DFT results

[DFT (r2SCAN)] SnAg₂BaS₄ [I222, orthorhombic], +1% biaxial strain in the (001) plane, other dimensions held: computed smallest direct gap = 1.355 eV